Simulation summary

Within optB88-vdW, the silver potassium rubidium fluoride AgK₂Rb₂F₅ (C2/m, No. 12) is found to have a calculated smallest direct gap of 2.890 eV.